* amorphous In-Ga oxide (In:Ga = 2:1), nearest metal to an H on metal at an O vacancy holding two H (charge +2): HSE06 ΔSCF on r²SCAN geometries (remark: not checked against measurements; a learned potential made the glass; without the cell's charged background, about 0.2 eV higher per unit of positive charge; some sites include a lasting rearrangement of the glass) mean Ga 2p core-level binding-energy shift over 5 Ga sites (relative to the Ga mean in the defect-free film) 0.32 eV, Ga 2p CLS (min. of 5 Ga sites, site BE minus average Ga BE in the defect-free film) 0.01 eV, Ga 2p chemical shift with respect to the average Ga 2p binding energy in the defect-free film, highest of 5 sites where that atom is gallium 0.64 eV
* monoclinic ZrO2 in P21/c, interstitial O, net spin 1 μB at charge -1 and 0 μB at charge -2: DD-r²SCAN (remark: one charge is never the lowest (negative U); the host also self-traps holes; such values missed their lab check) vertical emission energy for radiative capture of a hole by the defect in charge state -2 0.86 eV, vertical photoionization energy for hole emission from charge state -1 4.36 eV
* (111) intrinsic SF in a zincblende Cd0.75Hg0.25Te mixed crystal with randomly distributed alloy atoms, in the absence of segregation: r²SCAN (remark: this method missed its lab check) stacking fault energy (SFE) 12.3 mJ/m²
* HfO2 in Pca21, In on Hf's site, charge +1, spin 1, about C1 symmetry, nucleus: O with 3 Hf at 2.04 to 2.25 Å, 2.42 Å from the atom with the most spin: r²SCAN on HSE06 geometries (remark: a lower, rearranged state exists; the electron may be partly the host's own; in a test radical the isotropic part was over 25% off the all-electron value) isotropic hyperfine parameter a for ¹⁷O -19.8 MHz, anisotropic ¹⁷O hyperfine coupling constant b (A∥ = a + 2b) -18.6 MHz